{"compound": "wurtzite GaN:Si with 6.25% cation-site substitution and 2.08% of cation sites vacant for charge compensation", "system": "zero external stress, random alloy modelled by one Ga44Si3N48 SQS", "method": "LDA", "remark": "not checked against measurements", "static permittivity perpendicular to c (at fixed strain)": 9.85, "static permittivity along c (at fixed strain)": 10.75}
{"compound": "w-AlN:La with La at 16.7% of cation sites", "system": "zero external stress, random alloy modelled by one Al40La8N48 SQS", "method": "PBEsol", "static permittivity perpendicular to c (at fixed strain)": 11.90, "static permittivity along c (at fixed strain)": 14.01}
{"compound": "w-AlN:Lu with Lu at 16.7% of cation sites", "system": "(0001) film, equibiaxial strain +1%, one SQS realization, cell contents Al40Lu8N48", "method": "r²SCAN+rVV10", "remark": "not checked against measurements", "static permittivity perpendicular to c (at fixed strain)": 8.74, "static permittivity along c (at fixed strain)": 11.08}
{"compound": "w-Zn0.67Mg0.33O:Ca with Ca at 8.33% of cation sites", "system": "zero external stress, random alloy modelled by one Zn28Mg16Ca4O48 SQS", "method": "LDA", "remark": "not checked against measurements", "static permittivity perpendicular to c (at fixed strain)": 7.50, "static permittivity along c (at fixed strain)": 8.73}
{"compound": "w-ZnO:Be with Be at 33.3% of cation sites", "system": "zero external stress, random alloy modelled by one Zn32Be16O48 SQS", "method": "LDA", "remark": "not checked against measurements", "static permittivity perpendicular to c (at fixed strain)": 8.91, "static permittivity along c (at fixed strain)": 9.50}
{"compound": "wurtzite-type AlN with magnesium substituted on 8.33% and titanium on 8.33% of the cation sites", "system": "zero external stress, random alloy modelled by one Al40Mg4Ti4N48 SQS", "method": "r²SCAN", "static permittivity perpendicular to c (at fixed strain)": 8.58, "static permittivity along c (at fixed strain)": 10.94}
{"compound": "wurtzite-type GaN with zinc substituted on 4.17% and silicon on 4.17% of the cation sites", "system": "zero external stress, random alloy modelled by one Ga44Zn2Si2N48 SQS", "method": "r²SCAN", "remark": "not checked against measurements", "static permittivity perpendicular to c (at fixed strain)": 9.69, "static permittivity along c (at fixed strain)": 10.70}
{"compound": "wurtzite Al0.67Sc0.33N with La on 16.7% of the cation sites", "system": "stress-free, one quasi-random Al24Sc16La8N48 cell", "method": "LDA", "static permittivity perpendicular to c (at fixed strain)": 14.16, "static permittivity along c (at fixed strain)": 17.49}
{"compound": "wurtzite-type GaN with calcium substituted on 8.33% and germanium on 8.33% of the cation sites", "system": "zero external stress, random alloy modelled by one Ga40Ca4Ge4N48 SQS", "method": "r²SCAN+rVV10", "remark": "not checked against measurements", "static permittivity perpendicular to c (at fixed strain)": 10.08, "static permittivity along c (at fixed strain)": 11.08}
{"compound": "wurtzite AlN with Be on 8.33% of the cation sites and Si on 8.33% of the cation sites", "system": "stress-free, one quasi-random Al40Be4Si4N48 cell", "method": "HSE06", "static permittivity perpendicular to c (at fixed strain)": 8.12, "static permittivity along c (at fixed strain)": 9.72}
{"compound": "wurtzite-type AlN with beryllium substituted on 25% and silicon on 25% of the cation sites", "system": "zero external stress, random alloy modelled by one Al24Be12Si12N48 SQS", "method": "r²SCAN+rVV10", "static permittivity perpendicular to c (at fixed strain)": 8.91, "static permittivity along c (at fixed strain)": 10.03}
{"compound": "wurtzite-type AlN with strontium substituted on 4.17% and titanium on 4.17% of the cation sites", "system": "zero external stress, random alloy modelled by one Al44Sr2Ti2N48 SQS", "method": "PBEsol", "static permittivity perpendicular to c (at fixed strain)": 9.05, "static permittivity along c (at fixed strain)": 11.46}
{"compound": "w-GaN:(Be,O) with Be substituting 8.33% of cations and O substituting 8.33% of anions", "system": "zero external stress, random alloy modelled by one Ga44Be4N44O4 SQS", "method": "r²SCAN", "remark": "not checked against measurements", "static permittivity perpendicular to c (at fixed strain)": 10.25, "static permittivity along c (at fixed strain)": 11.12}
{"compound": "wurtzite Zn0.67Mg0.33O:Hf with 2.08% cation-site substitution and 2.08% of cation sites vacant for charge compensation", "system": "zero external stress, random alloy modelled by one Zn30Mg16HfO48 SQS", "method": "HSE06", "remark": "not checked against measurements", "static permittivity perpendicular to c (at fixed strain)": 7.14, "static permittivity along c (at fixed strain)": 9.16}
{"compound": "wurtzite AlN with Zr on 12.5% of the cation sites and compensating vacancies on 4.17% of the cation sites", "system": "stress-free, one quasi-random Al40Zr6N48 cell", "method": "r²SCAN+rVV10", "static permittivity perpendicular to c (at fixed strain)": 8.90, "static permittivity along c (at fixed strain)": 13.25}
{"compound": "wurtzite Al0.75Sc0.25N with La on 12.5% of the cation sites", "system": "stress-free, one quasi-random Al30Sc12La6N48 cell", "method": "PBEsol", "static permittivity perpendicular to c (at fixed strain)": 12.44, "static permittivity along c (at fixed strain)": 16.69}
{"compound": "w-ZnO:Mg with Mg at 50% of cation sites", "system": "(0001) film, equibiaxial strain 0%, one SQS realization, cell contents Zn24Mg24O48", "method": "PBEsol", "remark": "not checked against measurements", "static permittivity perpendicular to c (at fixed strain)": 7.29, "static permittivity along c (at fixed strain)": 8.43}
{"compound": "wz-GaN with O impurities on 6.25% of anion lattice sites, compensated by vacancies on 2.08% of cation lattice sites", "system": "fully relaxed Ga47N45O3 supercell", "method": "LDA", "remark": "not checked against measurements", "static permittivity perpendicular to c (at fixed strain)": 9.52, "static permittivity along c (at fixed strain)": 10.68}
{"compound": "wurtzite-type AlN with magnesium substituted on 8.33% and titanium on 8.33% of the cation sites", "system": "(0001) film, equibiaxial strain 0%, one SQS realization, cell contents Al40Mg4Ti4N48", "method": "LDA", "remark": "not checked against measurements", "static permittivity perpendicular to c (at fixed strain)": 8.93, "static permittivity along c (at fixed strain)": 11.51}
{"compound": "wurtzite AlN with Si on 6.25% of the cation sites and compensating vacancies on 2.08% of the cation sites", "system": "(0001) film at -3% biaxial strain, one quasi-random Al44Si3N48 cell", "method": "PBEsol", "remark": "not checked against measurements", "static permittivity perpendicular to c (at fixed strain)": 8.07, "static permittivity along c (at fixed strain)": 9.44}
{"compound": "wurtzite GaN with Zn on 8.33% of the cation sites and Si on 8.33% of the cation sites", "system": "stress-free, one quasi-random Ga40Zn4Si4N48 cell", "method": "HSE06", "remark": "not checked against measurements", "static permittivity perpendicular to c (at fixed strain)": 9.52, "static permittivity along c (at fixed strain)": 10.65}
{"compound": "wurtzite AlN with Zn on 8.33% of the cation sites and V on 4.17% of the cation sites", "system": "stress-free, one quasi-random Al42Zn4V2N48 cell", "method": "r²SCAN+rVV10", "static permittivity perpendicular to c (at fixed strain)": 8.68, "static permittivity along c (at fixed strain)": 10.24}
{"compound": "wurtzite AlN with Yb on 4.17% of the cation sites", "system": "stress-free, one quasi-random Al46Yb2N48 cell", "method": "r²SCAN+rVV10", "static permittivity perpendicular to c (at fixed strain)": 8.00, "static permittivity along c (at fixed strain)": 9.51}
{"compound": "wurtzite-type GaN with beryllium substituted on 4.17% and tin on 4.17% of the cation sites", "system": "zero external stress, random alloy modelled by one Ga44Be2Sn2N48 SQS", "method": "HSE06", "remark": "not checked against measurements", "static permittivity perpendicular to c (at fixed strain)": 9.49, "static permittivity along c (at fixed strain)": 10.53}
{"compound": "wurtzite-type AlN with magnesium substituted on 25% and hafnium on 25% of the cation sites", "system": "zero external stress, random alloy modelled by one Al24Mg12Hf12N48 SQS", "method": "PBEsol", "static permittivity perpendicular to c (at fixed strain)": 9.95, "static permittivity along c (at fixed strain)": 16.06}
{"compound": "wurtzite-type AlN with magnesium substituted on 16.7% and silicon on 16.7% of the cation sites", "system": "(0001) film, equibiaxial strain 0%, one SQS realization, cell contents Al32Mg8Si8N48", "method": "LDA", "remark": "not checked against measurements", "static permittivity perpendicular to c (at fixed strain)": 8.41, "static permittivity along c (at fixed strain)": 9.78}
{"compound": "wurtzite-type AlN with zinc substituted on 16.7% and titanium on 16.7% of the cation sites", "system": "(0001) film, equibiaxial strain 0%, one SQS realization, cell contents Al32Zn8Ti8N48", "method": "PBEsol", "remark": "not checked against measurements", "static permittivity perpendicular to c (at fixed strain)": 10.58, "static permittivity along c (at fixed strain)": 13.28}
{"compound": "w-Al0.67Sc0.33N:(Ca,O) with Ca substituting 4.17% of cations and O substituting 4.17% of anions", "system": "zero external stress, random alloy modelled by one Al30Sc16Ca2N46O2 SQS", "method": "r²SCAN+rVV10", "static permittivity perpendicular to c (at fixed strain)": 9.56, "static permittivity along c (at fixed strain)": 14.35}
{"compound": "wurtzite-type AlN with zinc substituted on 16.7% and tantalum on 8.33% of the cation sites", "system": "zero external stress, random alloy modelled by one Al36Zn8Ta4N48 SQS", "method": "HSE06", "static permittivity perpendicular to c (at fixed strain)": 8.86, "static permittivity along c (at fixed strain)": 10.67}
{"compound": "w-Al0.75Sc0.25N:Gd with Gd at 16.7% of cation sites", "system": "zero external stress, random alloy modelled by one Al28Sc12Gd8N48 SQS", "method": "LDA", "static permittivity perpendicular to c (at fixed strain)": 10.94, "static permittivity along c (at fixed strain)": 15.04}
{"compound": "wurtzite Al0.75Sc0.25N with Lu on 4.17% of the cation sites", "system": "stress-free, one quasi-random Al34Sc12Lu2N48 cell", "method": "r²SCAN", "static permittivity perpendicular to c (at fixed strain)": 9.29, "static permittivity along c (at fixed strain)": 12.33}
{"compound": "wurtzite GaN:Ti with 18.8% cation-site substitution and 6.25% of cation sites vacant for charge compensation", "system": "zero external stress, random alloy modelled by one Ga36Ti9N48 SQS", "method": "PBEsol", "remark": "not checked against measurements", "static permittivity perpendicular to c (at fixed strain)": 11.20, "static permittivity along c (at fixed strain)": 13.40}